Q: What does r2SCAN give for NaCeAu2P2 (P-3m1)?
A: The volume-normalized absorption cross section of a small nanosphere in water (400–700 nm) is 12 μm²/μm³ and the volume-normalized absorption cross section of a small nanosphere in water (700–1350 nm) is 2.8 μm²/μm³.